Computed values

harmonic transition-state theory on r²SCAN+rVV10//rev-vdW-DF2 run on reaction AlCpCl* → AlCl* + (Cp)* on Al/Ir-terminated IrAl(110) (remark: the same calculation in rev-vdW-DF2 missed its lab check on barriers) finished: log₁₀ of the forward rate constant k_f (s⁻¹) at 200 °C = 7.5, log₁₀ of the forward rate constant k_f (s⁻¹) at 300 °C = 8.6, log₁₀ of the forward rate constant k_f (s⁻¹) at 400 °C = 9.3, common logarithm of the rate constant of the back reaction in s⁻¹ per site, at 300 °C and unit coverages = 10.7
harmonic transition-state theory on r²SCAN+rVV10//rev-vdW-DF2 run on detachment of trimethylenemethane from Ru(tmm)(CO)₂ to form Ru(CO)₂ on Ru(101̄1) (reactant and both products adsorbed), tmm: trimethylenemethane (remark: the same calculation in rev-vdW-DF2 missed its lab check on barriers) finished: log₁₀ of the forward rate constant k_f (s⁻¹) at 200 °C = 5.5, log₁₀ of the forward rate constant k_f (s⁻¹) at 300 °C = 7.1, log₁₀ of the forward rate constant k_f (s⁻¹) at 400 °C = 8.2, common logarithm of the rate constant of the back reaction in s⁻¹ per site, at 300 °C and unit coverages = 2.1
harmonic transition-state theory on r²SCAN+rVV10//rev-vdW-DF2 run on decomposition of surface-bound CH₃F to surface-bound CH₃ and fluorine adatom on Ir(211) (remark: the same calculation in rev-vdW-DF2 missed its lab check on barriers) finished: log₁₀ of the forward rate constant k_f (s⁻¹) at 200 °C = -0.2, log₁₀ of the forward rate constant k_f (s⁻¹) at 300 °C = 2.0, log₁₀ of the forward rate constant k_f (s⁻¹) at 400 °C = 3.5, common logarithm of the rate constant of the back reaction in s⁻¹ per site, at 300 °C and unit coverages = -11.7, reactive sticking coefficient at 300 °C (log10) = -8.6
harmonic transition-state theory on r²SCAN+rVV10//rev-vdW-DF2 run on surface step CH₃CO* + O* → CH₂CO* + OH* on the (110) face of molybdenum (remark: the same calculation in rev-vdW-DF2 missed its lab check on barriers) finished: base-10 logarithm of the per-site forward rate constant in s⁻¹ at 200 °C and unit coverages = -1.9, base-10 logarithm of the per-site forward rate constant in s⁻¹ at 300 °C and unit coverages = 0.5, base-10 logarithm of the per-site forward rate constant in s⁻¹ at 400 °C and unit coverages = 2.3, common logarithm of the rate constant of the back reaction in s⁻¹ per site, at 300 °C and unit coverages = 8.8